First-principles data

| Crystal | System | Theory | Remark | ⁶⁷Zn quadrupolar coupling constant C_Q [MHz] |
|---|---|---|---|---|
| a-GaZnO (Ga:Zn = 1:5) | Zn atom (bonded to 4 O; 2.40 Å from the defect) at interstitial H (charge -1; as a hydroxyl; nearest metals Zn at 2.3 Å, Zn at 2.3 Å, Ga at 2.4 Å, Zn at 2.4 Å and Zn at 2.6 Å) | LAK on r2SCAN geometries | such values missed their lab check; a learned potential made the glass; it may ionize in a larger cell; metals trap two of the electrons, and in HSE06 such forms are almost never as stable as charge +1 | 15.6 |